First-principles data

ZnHgSnO₃ in Cm, at 8 GPa
functional: DFT-PBEsol
density: 9.364 g/cm³
mean distance to the nearest neighbour: 2.042 Å
mean distance from the Sn site to its 4 nearest neighbours: 2.078 Å

ZnPbSSe in P6̄m2
functional: rev-vdW-DF2
density: 5.423 g/cm³
mean distance to the nearest neighbour: 2.535 Å
lattice constant a: 3.927 Å
lattice constant c: 17.59 Å
mean distance from the Pb site to its 3 nearest neighbours: 2.791 Å

GeSn₂N₄ in P2₁/m
functional: DFT-PBEsol
density: 5.732 g/cm³
mean distance to the nearest neighbour: 1.922 Å
lattice constant a: 8.519 Å
lattice constant b: 3.308 Å
lattice constant c: 8.606 Å
β of the conventional cell: 119.0 °

MnHI in P6₃/mmc
functional: DFT-PBE
density: 3.909 g/cm³
mean distance to the nearest neighbour: 2.146 Å
lattice constant a: 5.042 Å
lattice constant c: 7.055 Å
mean distance from the Mn site to its 2 nearest neighbours: 1.764 Å

Mn2Co3Ni3 in P-4m2
functional: DFT-PBEsol
density: 9.184 g/cm³
mean distance to the nearest neighbour: 2.440 Å
lattice constant a: 3.486 Å
lattice constant c: 6.887 Å
mean distance from the Mn site to its 12 nearest neighbours: 2.455 Å

pyrochlore Hf₂Lu₂O₇
functional: DFT-PBEsol
density: 9.884 g/cm³
mean distance to the nearest neighbour: 2.106 Å
lattice constant a: 10.32 Å
mean distance from the Hf site to its 6 nearest neighbours: 2.058 Å
observed: Hf2Lu2O7 (defect-fluorite, Fm-3m): density 9.95 g/cm³

D022 Al₃Ta
functional: DFT-PBE
density: 6.818 g/cm³
mean distance to the nearest neighbour: 2.728 Å
lattice constant a: 3.859 Å
lattice constant c: 8.567 Å
mean distance from the Ta site to its 12 nearest neighbours: 2.831 Å
observed: density 7.02 g/cm³ (298 K), a = 3.84 Å (tI8)

ZrSnSr₂O₆ in P4/mmm
functional: DFT-PBEsol
density: 5.798 g/cm³
mean distance to the nearest neighbour: 2.207 Å
lattice constant a: 4.111 Å
lattice constant c: 8.154 Å
mean distance from the Sn site to its 6 nearest neighbours: 2.043 Å

Bi₆PbSe₁₀ in R3̄m
functional: PBE+D3(BJ)
density: 7.786 g/cm³
mean distance to the nearest neighbour: 2.921 Å
lattice constant a: 4.164 Å
lattice constant c: 95.91 Å
mean distance from the Se site to its first shell of neighbours: 2.979 Å

NbTiS₄ in Cmmm
functional: DFT-PBEsol
density: 3.841 g/cm³
mean distance to the nearest neighbour: 2.378 Å
lattice constant a: 8.311 Å
lattice constant b: 8.429 Å
lattice constant c: 3.320 Å
mean distance from the S site to its 3 nearest neighbours: 2.413 Å

SnHfO₄ in P4/mmm
functional: DFT-r2SCAN
density: 9.259 g/cm³
mean distance to the nearest neighbour: 2.189 Å
lattice constant a: 3.578 Å
lattice constant c: 5.060 Å
mean distance from the Sn site to its 8 nearest neighbours: 2.194 Å

ordered CdSe₀.₇₅Te₀.₂₅ in P3m1
functional: DFT-PBEsol
density: 5.693 g/cm³
mean distance to the nearest neighbour: 2.658 Å
lattice constant a: 4.378 Å
lattice constant c: 14.30 Å
mean distance from the Cd site to its 4 nearest neighbours: 2.683 Å